Simulation summary

C3N4Ti8 (R-3m, no. 166)
functional: r²SCAN
shear modulus: 181 GPa
Young's modulus: 439 GPa

N2Pb2Sc3 (P-3m1, no. 164)
functional: r²SCAN
shear modulus: 62 GPa
Young's modulus: 153 GPa

Hf6N7Rb (P3m1, no. 156)
functional: r²SCAN
shear modulus: 124 GPa
Young's modulus: 308 GPa

CReTc (P63mc, no. 186)
functional: r²SCAN
shear modulus: 253 GPa
Young's modulus: 626 GPa

calcium erbium sulfide (Pnma, no. 62)
functional: r²SCAN
shear modulus: 36 GPa
Young's modulus: 92 GPa

ZrNi2Cu3 (Imm2)
functional: r²SCAN
shear modulus: 74 GPa
Young's modulus: 194 GPa

CaHf2MgO6 (R-3, no. 148)
functional: r²SCAN
shear modulus: 68 GPa
Young's modulus: 178 GPa

PbTcO3 (P31c)
functional: r²SCAN
shear modulus: 48 GPa
Young's modulus: 121 GPa

Ca2HfMgO8Sc2 (P21/c, no. 14)
functional: r²SCAN
shear modulus: 90 GPa
Young's modulus: 226 GPa

AlC2KN4 (I-42d, no. 122)
functional: r2SCAN+rVV10
shear modulus: 14 GPa
Young's modulus: 36 GPa

CaMgP4SiSn (Pc, no. 7)
functional: r²SCAN
shear modulus: 21 GPa
Young's modulus: 56 GPa

ZnTaSi2N4 (P-6m2)
functional: r²SCAN
shear modulus: 91 GPa
Young's modulus: 218 GPa

CrMg24O32V3Zn4 (Fmmm, no. 69)
functional: r2SCAN+U
shear modulus: 111 GPa
Young's modulus: 273 GPa

CaAuAs (P63/mmc)
functional: r²SCAN
shear modulus: 32 GPa
Young's modulus: 84 GPa

Al2AsInMgSe4 (P1, no. 1)
functional: r2SCAN+rVV10
shear modulus: 22 GPa
Young's modulus: 55 GPa

Ca3CsO (P4/nmm, no. 129)
functional: r²SCAN
shear modulus: 4 GPa
Young's modulus: 11 GPa